Sr3Bi2Se4Te2 (space group R-3m), lattice fixed to that of Sr3Bi2S4Te2 by r²SCAN+D4 → computed bandgap 1.02 eV
NbCdI4 (space group C2/m) by r²SCAN+D3(BJ) (remark: doubtful: a missing or small moment may come from starting with too little spin, or none) → computed bandgap 0.00 eV
GaAl6P4As3 (space group R3m) by PBEsol0 → computed bandgap 2.67 eV
ordered Hf0.5Zr0.5B2 (space group P6/mmm) by HSE06 → computed bandgap 0.00 eV
MgCu2TiSe4 (space group I-4), on the lattice of MgCu2TiS4 by HSEsol → computed bandgap 1.85 eV
ScPt2Zn2 (space group P4/mmm) by HSE06 → computed bandgap 0.00 eV
TiWCSi (space group R3m), (0001)-plane biaxial strain: -1.2% by PBEsol → computed bandgap 0.00 eV
LiS (space group Fm-3m) by HSE06 → computed bandgap 0.00 eV